First-principles data

crystal & space group & functional & DOS within ~0.4 eV of EF [states/eV per atom] \\
\hline
monoclinic Pd3Ir2PtGe3 & No. 6 & DFT (PBE) & 0.516 \\